DFT results

We ran PBEsol on rescaled RPBE geometries on one nitrogen atom captured by a single vacancy in Ni [Fm-3m, no. 225] (ferromagnetic, vacancies in equilibrium, under 1 bar of N2, if no compound forms) (remark: not checked against measurements) and found that its log10 of the solubility in N atoms per host atom (100 °C) is -25.9, its log10 of the solubility in N atoms per host atom (400 °C) is -16.0 and its log10 of the solubility in N atoms per host atom (800 °C) is -11.4. When one nitrogen atom captured by a single vacancy in Fe [Im-3m, no. 229] (ferromagnetic, vacancies in equilibrium, under 1 bar each of NH3 and H2, if no compound forms) is calculated with PBEsol on rescaled RPBE geometries (remark: not checked against measurements), the log10 of the solubility in N atoms per host atom (100 °C) is -26.8, the log10 of the solubility in N atoms per host atom (400 °C) is -13.9 and the log10 of the solubility in N atoms per host atom (800 °C) is -7.8. We ran PBEsol on rescaled r²SCAN geometries on interstitial N in Ti [P63/mmc] (under 1 bar of N2, if no compound forms) (remark: the same calculation in r2SCAN missed its lab check on heats of solution; beyond the dilute limit, so only a formal value) and found that its log10 of the solubility in N atoms per host atom (100 °C) is 51.4, its log10 of the solubility in N atoms per host atom (400 °C) is 26.4 and its log10 of the solubility in N atoms per host atom (800 °C) is 15.0. We ran r2SCAN on one nitrogen atom captured by a single vacancy in Cu [Fm-3m, no. 225] (vacancies in equilibrium, under 1 bar of N2, if no compound forms) (remark: not checked against measurements) and found that its log10 of the solubility in N atoms per host atom (100 °C) is -40.8, its log10 of the solubility in N atoms per host atom (400 °C) is -24.2 and its log10 of the solubility in N atoms per host atom (800 °C) is -16.4. When interstitial N in Rh [Fm-3m] (under 1 bar each of NH3 and H2, if no compound forms) is calculated with PBEsol on rescaled r²SCAN geometries (remark: the same calculation in r2SCAN missed its lab check on heats of solution), the log10 of the solubility in N atoms per host atom (100 °C) is -31.7, the log10 of the solubility in N atoms per host atom (400 °C) is -17.0 and the log10 of the solubility in N atoms per host atom (800 °C) is -9.9. We ran r²SCAN+rVV10 on rescaled r²SCAN geometries on interstitial N in CuAl2 [I4/mcm] (under 1 bar each of NH3 and H2, if no compound forms) (remark: not checked against measurements; beyond the dilute limit, so only a formal value) and found that its log10 of the solubility in N atoms per host atom (100 °C) is 12.6, its log10 of the solubility in N atoms per host atom (400 °C) is 7.3 and its log10 of the solubility in N atoms per host atom (800 °C) is 5.0. When N trapped at a vacancy in Mo [Im-3m] (vacancies in equilibrium, under 1 bar of N2, if no compound forms) is calculated with PBEsol on rescaled r²SCAN geometries (remark: not checked against measurements), the log10 of the solubility in N atoms per host atom (100 °C) is -21.5, the log10 of the solubility in N atoms per host atom (400 °C) is -13.6 and the log10 of the solubility in N atoms per host atom (800 °C) is -9.8. When the point defect N_i in Co [Fm-3m, no. 225] (ferromagnetic, under 1 bar each of NH3 and H2, if no compound forms) is calculated with r²SCAN on rescaled RPBE geometries (remark: the same calculation in RPBE missed its lab check on heats of solution; this functional tends to overestimate metals' moments), the log10 of the solubility in N atoms per host atom (100 °C) is -22.8, the log10 of the solubility in N atoms per host atom (400 °C) is -12.1 and the log10 of the solubility in N atoms per host atom (800 °C) is -6.9.